When the Co2Si (001)/Ag (110) interface is calculated with r²SCAN+rVV10, the interfacial work of separation is 2.36 J m-2, the shortest nearest-neighbor distance across the interface is 2.44 Å and the contact potential difference Φ(Co2Si) − Φ(Ag) is 0.461 eV.